Simulation summary

ZnBeGe2N4 (space group No. 82), Be on the Zn site (Be_Zn), in equilibrium with the phases into which the crystal would decompose
functional: r²SCAN with HSE06 band edges
remark: Its formation energy is below zero at every Fermi level, so either the crystal takes up this defect in bulk, or a competing phase that would limit it isn't listed
formation energy with Fermi level in mid gap: -0.11 eV

Zr3Zn3N (space group No. 227), Si at infinite dilution
functional: r2SCAN
remark: it replaces Zn; with a chemical potential of -0.44 eV for the replaced atom
heat of solution from its element: -0.93 eV

Sr3CaO4 (space group Cmmm), O vacancy, site 4i at 0 0.26 0
functional: DD-RSH-CAM
remark: further charges may be stable
transition level above valence band (+2/+1): 3.30 eV
transition level below conduction band (+2/+1): 3.13 eV
transition level above valence band (+1/0): 4.95 eV
transition level below conduction band (+1/0): 1.48 eV

Mg3Hg2Se5 (space group No. 119)
functional: r²SCAN+rVV10
nearest neighbours (Mg–Se): 2.56 Å
nearest neighbours (Hg–Se): 2.65 Å

wurtzite ZnO (space group No. 186), Cu incorporated on the Zn sublattice (Cu_Zn)
functional: r2SCAN
transition level above valence band (+1/0): 0.05 eV

TeO2 (space group No. 15), (110) face, O-terminated, with Te beneath, from the bulk band edges
functional: HSE06
electron affinity: 2.49 eV

Sc3Cu4Si4 (space group No. 71), (100) face, Sc3Cu4Si4-terminated, with Sc3Cu4Si4 beneath
functional: r2SCAN
outer atoms move out from slab middle (Si): 0.09 Å
outer atoms move out from slab middle (Cu): -0.13 Å
outer atoms move out from slab middle (Sc): -0.08 Å

TiFe4Sn (space group F-43m), (110) surface, ending in TiFe2Sn over 2 Fe and, on the other side, ending in 2 Fe over TiFe2Sn
functional: r2SCAN
mean surface energy: 2.00 J/m²
mean tensile surface stress averaged over directions: 1.0 N/m

RhIn3 (space group No. 136), (111) face, terminated by 2 In, with Rh beneath and, on the other side, In-terminated, with 2 In beneath
functional: r2SCAN
mean surface energy: 0.82 J/m²
mean tensile surface stress averaged over directions: 1.4 N/m

delafossite AgAlO2 (space group No. 166), O-site vacancy (V_O)
functional: HSE06
remark: further charges may be stable
transition level above valence band (+2/+1): 1.02 eV
transition level below conduction band (+2/+1): 1.78 eV
transition level above valence band (+1/0): 1.59 eV
transition level below conduction band (+1/0): 1.21 eV

ZnAlON (space group No. 26), Ni incorporated on the Zn sublattice (Ni_Zn)
functional: r²SCAN with HSE06 band edges
remark: further charges may be stable
unpaired electrons (charge +1): 3
unpaired electrons (charge 0): 2
unpaired electrons (charge -1): 1

La3Mn2Sb3O14 (space group No. 166), neutral O-site vacancy (V_O), site 18h at 0.15 0.85 0.44, O-rich
functional: r²SCAN+U
formation energy: 3.71 eV